First-principles data

r2SCAN+rVV10 predicts that zinc-blende AlSb(111)B/rhombohedral B(10-11) has a minimum distance across the interface d_min of 2.06 Å and an interface dipole (ID) of -0.506 eV. r²SCAN gives the (107) facet of Ta5Ga2N [#139] a specific surface energy of 1.86 J/m². r2SCAN+rVV10 gives I41/amd Mo2N(101) on R-3c InF3(01-12) (remark: this method failed a lab check: work of separation) a work of separation (WoS) of 2.01 J/m². r2SCAN+rVV10 predicts that cubic NaF(100)/rhombohedral InGaZnO4(11-20) has a work of separation (WoS) of 0.700 J/m², a minimum distance across the interface d_min of 2.13 Å and an interface dipole (ID) of -1.90 eV. r2SCAN+rVV10 with HSE06 band edges gives Cmcm CaSO4(100) on P63/mmc InSe(0001) a valence band offset of CaSO4 with respect to InSe of -3.16 eV and a conduction band offset of CaSO4 with respect to InSe of 3.93 eV. r2SCAN+rVV10 predicts that cubic ZnS(110)/cubic Mg2Ge(111), fit 3 has a work of separation (WoS) of 0.747 J/m², a minimum distance across the interface d_min of 2.40 Å and an interface dipole (ID) of 1.57 eV. HSE predicts that Al2VO4 [#91] has a calculated minimum direct band gap of 3.20 eV. r2SCAN+rVV10 predicts that P21212 Pd7Se4(100) on Pmc21 AlGaN2(100) [wurtzite (11-20)] (remark: this method failed a lab check: work of separation) has a work of separation (WoS) of 1.81 J/m².